According to DFT-PBEsol, Be at infinite dilution in Nb<sub>3</sub>AlC (Cmcm) has a ΔH<sub>sol</sub>(Be on Al site) of 0.02 eV, an Al-site substitutional solution enthalpy of Be at solute saturation of 0.29 eV and a change in supercell volume on replacing one aluminum atom with beryllium of -5.6 Å^3.